Simulation summary

bixbyite In<sub>2</sub>O<sub>3</sub>, Ti<sub>In</sub>-O<sub>i</sub> associate, charge +2, spin 1/2, on the In site with 6 O at a mean 2.19 Å, about C1 symmetry, nucleus: Ti with 7 O at 1.91 to 2.13 Å, part of the defect, 2.13 Å from the atom with the most spin by r2SCAN on HSE06 geometries (remark: not checked against measurements) → quadrupole coupling constant eQV_zz/h for titanium-47 23.8 MHz
monoclinic HfO<sub>2</sub>, Lu<sub>Hf</sub>-Ti<sub>Hf</sub> associate, charge 0, spin 1/2, about C1 symmetry, nucleus: Ti with 7 O at 1.82 to 2.24 Å, part of the defect, 2.08 Å from the atom with the most spin by HSE06 (remark: not checked against measurements) → quadrupole coupling constant eQV_zz/h for titanium-47 21.7 MHz, asymmetry parameter η 0.70
HfZrO4 in Pc, C on O's site next to Ti on Hf's site, polar orthorhombic phase, Hf and Zr in alternate (001) planes, charge -1, spin 1/2, on the O site with 2 Hf and 1 Zr at a mean 2.11 Å, about C1 symmetry, nucleus: Ti with 1 C at 1.90 Å and 6 O at 2.06 to 2.42 Å, part of the defect, 1.9 Å from the atom with the most spin by HSE06 (remark: not checked against measurements; this charge is never the stable one) → quadrupole coupling constant eQV_zz/h for titanium-47 -48.9 MHz, asymmetry parameter η 0.77
wurtzite AlN in P63mc, Ti on Al's site next to Zr on Al's site, charge +1, spin 1/2, about Cs symmetry, nucleus: Ti with 4 N at 1.94 to 2.07 Å, part of the defect and with the most spin by r2SCAN on HSE06 geometries (remark: not checked against measurements) → quadrupole coupling constant eQV_zz/h for titanium-47 -25.7 MHz
anatase TiO2 in I41/amd, Co on Ti's site, charge 0, spin 1/2, about C2v symmetry, nucleus: Ti with 6 O at 1.92 to 2.00 Å, 3.03 Å from the atom with the most spin, mean of 2 alike by PBEsol on HSE06 geometries (remark: not checked against measurements; a lower, rearranged state exists) → quadrupole coupling constant eQV_zz/h for titanium-47 -10.9 MHz
tetragonal SrTiO<sub>3</sub>, Ru<sub>Ti</sub> center, charge -1, spin 1/2, about C4h symmetry, nucleus: Ti with 6 O at 1.90 to 1.99 Å, 3.88 Å from the atom with the most spin, mean of 4 alike by DD-PBE0 on HSE06 geometries (remark: not checked against measurements; some of the distortion may be the host's own; the sign means little, as η is near 1) → quadrupole coupling constant eQV_zz/h for titanium-47 5.10 MHz
4H-SiC in P63mc, Cl on C's site next to Ti on Si's site, 4H polytype, charge -1, spin 1, on the quasi-cubic site of C and the quasi-cubic site of Si, about Cs symmetry, nucleus: Ti with 4 C at 2.05 to 2.47 Å and 1 Cl at 2.37 Å, part of the defect and with the most spin by HSE06 (remark: not checked against measurements) → quadrupole coupling constant eQV_zz/h for titanium-47 34.1 MHz, asymmetry parameter η 0.13